First-principles data

At the HSE06 level, Cl4La4S3Se (Pm) shows a longitudinal sound velocity v_l (polycrystalline) of 4.482 km/s, a v_t (polycrystal) of 2.416 km/s and an elastic-constant Debye temperature T_D of 277.7 K.